First-principles data

DFT-r2SCAN predicts that MnP-type NiGe has an unscreened intraband plasma energy of 5.13 eV, a lowest bare plasma energy over all polarisations of 4.61 eV, a position of the lowest plasmon resonance of 19.00 eV, a solar energy absorption of an opaque layer of 44 %, a luminous transmittance T_lum for a 10 nm thin film of 21 % and a spectral extent of optical hyperbolicity of 0.00 eV.

DFT-r2SCAN predicts that the 121Sb Mössbauer spectrum of Nb2FeRuSb2 (space group Pm) has an average Mössbauer isomer shift (IS) referenced to InSb of 2.99 mm/s.

r2SCAN+rVV10 predicts that GeVTe6 (space group No. 12) has a per-atom electron population of the occupied Ge(4s) states of 1.7, an occupied Ge 4s band centre relative to the VBM of -8.36 eV, a per-atom electron population of the occupied Ge(4p) states of 2.4, a per-atom electron population of the occupied V(3d) states of 3.9, an occupied V 3d band centre relative to the VBM of -1.74 eV and a per-atom electron population of the occupied Te(5s) states of 1.9.

r2SCAN+rVV10 gives C7H3BrFNO3 (space group No. 4) a first-neighbor distance r(C–H) of 1.08 Å, a first-neighbor distance r(C–O) of 1.22 Å, a first-neighbor distance r(O–N) of 1.22 Å, a first-neighbor distance r(C–F) of 1.33 Å, a d_NN(C–C) of 1.38 Å and a first-neighbor distance r(C–Br) of 1.87 Å.

DFT-r2SCAN gives VCrAs4 (vanadium chromium arsenide) (space group No. 8) a largest sphere-integrated spin magnetic moment of 2.19 μ_B.

r2SCAN+rVV10 predicts that Ca2PbMgBr8 (calcium lead magnesium bromide) (space group No. 10) has an electron effective mass of 0.85 m0.

r2SCAN+rVV10 predicts that MgTe2 (magnesium telluride) (space group No. 58) has an elastic modulus c44 of 11.6 GPa, an elastic modulus c55 of 12.4 GPa and an elastic modulus c66 of 35.5 GPa.

r2SCAN+U predicts that SrUTaO6 (strontium uranium tantalum oxide) (space group No. 163) has a m_e* in the ab plane of 8.1 m0.

DFT-r2SCAN predicts that Hf2FeCo2IrAl2 (space group P-4m2) has a compression modulus of 172 GPa.

r2SCAN shifted to the HSE06 gap with spin–orbit coupling gives KHIF (space group Cm) a n(0) of 1.70, an optical dielectric constant of 2.90, a n(589 nm) of 1.74, a birefringence in the long-wavelength limit of 0.106, a birefringence Δn at 589 nm of 0.114 and a V-number of 30.

r2SCAN+U+rVV10 predicts that Cs2PbCoBr6 (cesium lead cobalt bromide) (space group No. 12) has a first-neighbor distance r(Co–Br) of 2.63 Å, a first-neighbor distance r(Pb–Br) of 2.97 Å and a first-neighbor distance r(Cs–Br) of 3.69 Å.

DFT-r2SCAN gives intermetallic Zr5VAu2 (space group No. 115) a magnitude of the V spin magnetic moment with spin-orbit coupling of 2.12 μ_B.

DFT-r2SCAN gives Mn2FeCo (space group F-43m) an absorption cross section per unit volume of a small sphere in water from 400 to 700 nm of 10 μm²/μm³ and an absorption cross section per unit volume of a small sphere in water from 700 to 1350 nm of 6.4 μm²/μm³.

DFT-r2SCAN predicts that intermetallic La3NiAl5 (space group No. 189) has an average interband ε₂ between 800 and 2500 nm of 32.

DFT-r2SCAN gives GeRuSe (space group No. 31) an enthalpy of formation of -0.37 eV per atom.

r2SCAN+U gives CoCu2GdRa2O7 (space group No. 47) an average volume per atom of 14.1 A^3/atom.

DFT-r2SCAN predicts that scotlandite (PbSO3) has an effective mass of holes at 4° to the c-axis of 1.2 m0, a m_h* (4° from a*) of 1.9 m0 and a hole effective mass along the b axis of 5.1 m0.

DFT-HSE06 predicts that Mn4O7 (manganese oxide) (space group No. 2) has a calculated energy gap of 1.14 eV.

DFT-HSE06 predicts that Cs3PtP2 (cesium platinum phosphide) (space group No. 15) has a calculated energy gap of 0.00 eV.

DFT-r2SCAN gives Ti3PS3 (space group No. 214) a V_zz(Ti) of -1.11 ×10²¹ V/m², an asymmetry parameter η of the Ti EFG tensor of 0.44, an absolute value of the nuclear quadrupole coupling constant of titanium of 6.66 MHz, a highest pure quadrupole resonance frequency of titanium of 1.40 MHz, a V_zz(P) of -0.08 ×10²¹ V/m² and an asymmetry parameter η of the P EFG tensor of 0.00.

DFT-r2SCAN gives LiBiCuO3 (space group P-1) a calculated energy gap of 1.41 eV.

DFT-HSE06 predicts that Fr2VCl6 (space group I4/mmm) has a size of the largest magnetic moment inside any vanadium atomic sphere of 0.95 μ_B.

r2SCAN with spin–orbit coupling predicts that RbGeIBr2 (space group No. 11) has an energy separation of the spin-split valence bands of 0.00 meV, a coefficient α of the SOC-induced valence-band spin splitting of 0.00 eV Å, a CB spin splitting of 0.00 meV and a spin-splitting coefficient α for conduction electrons of 0.00 eV Å.

DFT-r2SCAN predicts that NaAl(CO3)(OH)2 (space group No. 74) has a G-modulus of 24.4 GPa, an elastic modulus (E) of 64.5 GPa, a Poisson coefficient of 0.32, a calculated density of 2.45 g/cm^3, a K of 58.3 GPa and a universal anisotropy index (5G_V/G_R + K_V/K_R − 6) of 2.9. In the lab, it shows a density of 2.4 g/cm³ (dawsonite).